When the (001) face of CdIn3GeN5 [P21] is calculated with r²SCAN, the surface energy γ is 1.5 J/m^2.
We ran r²SCAN on the (112) face of Fe3Ni [Cmmm] and found that its work function is 4.8 eV.
When the (110) surface of NbCoSn [F-43m] (no spin) is calculated with r²SCAN, the work function is 4.4 eV.
When the (10-10) face of Mn13Ge2I24 [P-3] is calculated with r²SCAN, the surface energy γ is 0.1 J/m^2.
When Ti4Os5Si [P4/mmm] is calculated with PBEsol, the average volume per atom is 14 A^3/atom.
We ran r2SCAN+rVV10 on BaBi2Te2O12 [P-3] and found that its crystallographic density D_x is 6.34 g/cm3, its formation energy with respect to competing phases is 154 meV atom⁻¹ and its crystal binding energy relative to isolated atoms is 4.01 eV per atom.
We ran r²SCAN on the (010) surface of Fe9Al2B9 [Cmcm] and found that its surface energy γ is 1.1 J/m^2.
We ran r²SCAN on ZrNbGa4 [C2/m] and found that its K_0 is 123 GPa.